DFT results

[r²SCAN] GaRu2Y5 [I4/mcm]: Ga NQCC (absolute value) = 0.384 MHz, Ga NQR frequency ν_NQR (highest line) = 0.192 MHz
[r²SCAN] Ga5CoTi [P4/mmm]: unscreened free-carrier plasma energy ħω_p = 4.77 eV, smallest principal Drude plasma energy ħω_p = 3.62 eV, ħω of the lowest plasmon = 15.37 eV, absorptance averaged over the solar spectrum in the opaque limit = 46 %, daylight transmittance of a 10 nm film = 22 %, hyperbolic bandwidth = 0.00 eV
[r²SCAN] AlIn2PdIr2Zr3 [Amm2]: ε″ (interband, 3 eV) = 15, ε″ (interband, 5 eV) = 11
[r²SCAN] OsAlSrO6 [P312]: Al NQCC (absolute value) = 0.554 MHz, Al NQR frequency ν_NQR (highest line) = 0.157 MHz, electric field gradient (EFG) Vzz at oxygen nuclei = 6.00 ×10²¹ V/m², EFG asymmetry parameter η at the O site = 0.82, O NQCC (absolute value) = 3.71 MHz, O NQR frequency ν_NQR (highest line) = 1.01 MHz
[r2SCAN+U] CaFe2P2O9H [Pbam]: bulk modulus divided by modulus of rigidity = 2.12, vl = 7.03 km s⁻¹, shear sound velocity = 3.78 km s⁻¹, mean sound speed = 4.23 km s⁻¹, Debye characteristic temperature = 565 K, minimum lattice thermal conductivity κ_min = 1.6 W/mK
[r²SCAN] Gd2Ce8O19 [P-4m2]: mean atomic volume = 14 Å³ per atom
[r2SCAN+rVV10 shifted to the HSE06 gap] CeNaKSe3 [P2_1/m]: calculated optical absorption onset relative to Eg = 0.29 eV, lowest photon energy with direct absorption coefficient α_dir ≥ 10 μm⁻¹ = 2.21 eV, α_direct at λ = 589 nm = 5.5 per μm, ideal PCE at 0.5 μm absorber thickness (direct transitions only) = 20.4 %
[r²SCAN] Y11La [P6/mmm]: average net Bader charge per La atom = -0.02 e, average net Bader charge per Y atom = 0.00 e
[r²SCAN] Al4PtPd3 [R3]: K0 = 176 GPa
[r²SCAN] LaLi2NaAs2 [P-3m1]: in-plane (ab) electron effective mass = 0.44 m0, electron effective mass along c = 0.91 m0
[r²SCAN] SrY5Zn6 [Cmmm]: number of electrons in occupied 4d states per Y atom = 2.5, occupied Y 4d band centre relative to EF = -1.70 eV, number of electrons in occupied 3d states per Zn atom = 9.9, occupied Zn 3d band centre relative to EF = -7.20 eV
[HSE06] calcium hafnium oxide (CaHfO3) [Imma]: calculated band gap = 5.7 eV
[GW (G₀W₀@r2SCAN)] gallium sesquiselenide (Ga2Se3) [I4_1md]: calculated minimum direct band gap = 3.33 eV, spectral weight of the quasiparticle peak at the VBM = 0.78, Z factor at the conduction band edge = 0.80, calculated Eg (with SOC) = 3.24 eV, calculated min. direct gap (incl. SOC) = 3.24 eV; vs experiment: Ga2Se3 (phase not stated): band gap = 2.0 eV; Ga2Se3 (α, sphalerite, F-43m): smallest direct gap = 2.1 eV
[r²SCAN] phosphorus nitride imide (PN2H) [P2_12_12_1]: electric field gradient (EFG) Vzz at phosphorus nuclei = -3.61 ×10²¹ V/m², EFG asymmetry parameter η at the P site = 0.74, electric field gradient (EFG) Vzz at hydrogen nuclei = 3.34 ×10²¹ V/m², EFG asymmetry parameter η at the H site = 0.20, H NQCC (absolute value) = 0.231 MHz, H NQR frequency ν_NQR (highest line) = 0.185 MHz
[r²SCAN] Ga2PdNb [P4/mmm]: ε″ (interband, 3 eV) = 15, ε″ (interband, 5 eV) = 11
[r²SCAN] ZnIrRhNb [F-43m]: calculated Eg (with SOC) = 0.00 eV
[r2SCAN+rVV10] SnBiNa2Br8 [P2/m]: conduction-band density-of-states effective mass = 5.4 m0, conduction-band effective DOS at room temperature = 3.2e+20 cm^-3, energy separation to the next conduction band of the same spin = 1.51 eV, valence-band hole effective mass = 2.8 m0, hole DOS effective mass = 4.6 m0, effective density of states in the valence band at room temperature = 2.5e+20 cm^-3
[r²SCAN] ZnCuHf2 [Amm2]: Fermi-level DOS projected onto Hf 5d orbitals (per eV per Hf atom) = 1.31, Fermi-level DOS projected onto Cu 3d orbitals (per eV per Cu atom) = 0.18, Fermi-level DOS projected onto Zn 3d orbitals (per eV per Zn atom) = 0.028
[r²SCAN] Ba2Au6GaBi [C2/m]: number of electrons in occupied 5p states per Ba atom = 6.0, occupied Ba 5p band centre relative to EF = -14.03 eV, number of electrons in occupied 5d states per Au atom = 9.7, occupied Au 5d band centre relative to EF = -4.51 eV, number of electrons in occupied 4s states per Ga atom = 1.4, occupied Ga 4s band centre relative to EF = -6.91 eV
[HSE06] CsTl2TmCl6 [R3] (remark: 4f levels left out): calculated band gap = 5.2 eV
[r2SCAN+rVV10] BiRaFr [Pnma]: Bi NQCC (absolute value) = 58.8 MHz, Bi NQR frequency ν_NQR (highest line) = 9.79 MHz
[r²SCAN] CrTa4Si3 [I4/mcm]: Fermi-level DOS projected onto Ta 5d orbitals (per eV per Ta atom) = 0.56, Fermi-level DOS projected onto Cr 3d orbitals (per eV per Cr atom) = 0.61, Fermi-level DOS projected onto Si 3p orbitals (per eV per Si atom) = 0.12
[r²SCAN] Y4Ga2O9 [P21/c]: mean atomic volume = 14 Å³ per atom
[r2SCAN+rVV10] ammonium fluoride (NH4F) [P-43m]: dE_g/dP = 136 meV/GPa, calculated slope of Eg versus the natural logarithm of volume = -7.74 eV, calculated logarithmic volume derivative of the minimum direct bandgap = -7.74 eV, bulk modulus (K) = 56.9 GPa
[r²SCAN] ZnK2SiO4 [Pca2_1]: mean atomic volume = 14 Å³ per atom
[r2SCAN+rVV10] AuGeSb [C2]: R at λ = 450 nm = 60 %, R at λ = 550 nm = 57 %, R at λ = 633 nm = 58 %, R at λ = 650 nm = 58 %
[r2SCAN+U shifted to the HSE06 gap] VTa2O6 [P-31m]: calculated optical absorption onset relative to Eg = 0.00 eV, lowest photon energy with direct absorption coefficient α_dir ≥ 10 μm⁻¹ = 2.51 eV, α_direct at λ = 589 nm = 0.00 per μm, ideal PCE at 0.5 μm absorber thickness (direct transitions only) = 13.2 %
[r²SCAN] Y4ScSe5 [I4/m]: elastic constant C11 = 179 GPa, elastic constant C12 = 50.8 GPa, elastic constant C13 = 23.7 GPa, elastic constant C33 = 205 GPa, elastic constant C44 = 18.6 GPa, elastic constant C66 = 43.7 GPa
[r2SCAN+U] V5CaO7 [P2_1/c]: effective mass of electrons = 11.00 m0
[r²SCAN] OsLi3Cl8 [C222]: magnetic moment per atom = 0.0 Bohr magnetons per atom
[HSE06] BiYRa2O6 [Fm-3m]: calculated band gap = 3.6 eV
[r²SCAN] MnPdPt2 [P4/mmm]: unscreened free-carrier plasma energy ħω_p = 6.35 eV, smallest principal Drude plasma energy ħω_p = 5.90 eV, quasi-static Q_LSPR (−ε1/ε2) at 633 nm = 0.15, absorptance averaged over the solar spectrum in the opaque limit = 34 %, daylight transmittance of a 10 nm film = 17 %, hyperbolic bandwidth = 0.00 eV